Calculated properties

Crystal & Space group & Case & experiment & Functional & Result \\
\hline
Ag$_4$InSbSn$_2$ & Pmm2, No. 25 & - & - & DFT-r2SCAN & calculated bandgap energy 0.00 eV \\
WPt7 & Fm-3m & - & - & DFT-PBEsol & bulk modulus 301 GPa \\
GeHfIrMn & F$\bar{4}$3m, No. 216 & constrained to the TiMnIrGe lattice & - & DFT-PBEsol & C$_{44}$ 118.0 GPa; maximum site-projected spin moment 0.000 μ_B; Hill-averaged Poisson ratio 0.341; longitudinal sound velocity v$_l$ (polycrystalline) 5.625 km/s; polycrystalline shear wave velocity 2.764 km/s; elastic Debye temperature θ$_D$ 392.1 K \\
Fe$_2$MgMnN & P4/mmm, No. 123 & biaxially strained by +1% in the (001) plane & - & DFT-PBEsol & out-of-plane strain ε$_⊥$ for the (001) orientation -0.553 % \\
Fe$_2$InNb$_2$ & P4/mbm, No. 127 & - & - & DFT-r2SCAN & density of states within about 0.2 eV of the Fermi energy 0.761 states/eV per atom \\
Cu$_6$Ir & R$\bar{3}$m, No. 166 & - & - & DFT-PBEsol & volume per atom 11.9 Å³ per atom \\
In2Ga5As5Sb2 & R3m & - & - & DFT-PBEsol & volume per atom 25.9 Å³ per atom \\
CaCs$_2$S$_4$Zn$_2$ & C2/m, No. 12 & - & - & DFT-r2SCAN & electron effective mass 0.32 m₀ \\
Co$_4$Pt$_2$TaTi & Pmm2, No. 25 & - & - & DFT-PBEsol & lowest zone-centre optic mode frequency (negative when imaginary) 108.1 cm-1 \\
Al$_2$BaO$_6$Sn & P4/mmm, No. 123 & constrained to the BaTi$_2$SnO$_6$ lattice & - & DFT-r2SCAN & average nearest-neighbor distance ⟨d$_{NN}$⟩ 2.095 Å; ⟨d$_{NN}$⟩ (Al site, 6-fold coordination) 1.983 Å \\
Cu2ZnSiS4 & Pmn21 & +0.75% uniaxial strain along [001] & unstrained Cu2ZnSiS4 (wurtz-stannite, Pmn21): band gap 2.97 eV (300 K, indirect) & DD-r²SCANH & calculated bandgap energy 2.78 eV \\
dolomite CaMgC2O6 & R-3 & -0.8% uniaxial strain along [11-20] & unstrained CaMgC2O6 (dolomite, R-3): a = 4.808, c = 16.01 Å (hexagonal axes), density 2.9 g/cm³ (specific gravity) & DFT-r2SCAN & lattice parameter c 15.98 Å; density 2.884 g/cm^3; average nearest-neighbor distance ⟨d$_{NN}$⟩ 1.472 Å; minimum distance from Ca to its nearest neighbors 2.374 Å; first-shell Ca bond distance (max.) 2.376 Å; average lateral strain 0.278 % \\